First-principles data

compound  case  theory  result
half-Heusler ZrRhSb  -  HSE06  bulk elastic modulus 155 GPa
rock salt barium oxide  Cs_Ba, on 1 of 27 sublattice sites  r2SCAN+D3(BJ)-ATM  total spin magnetic moment of the cell 0.942 μB; highest spin moment of any atom 0.161 μB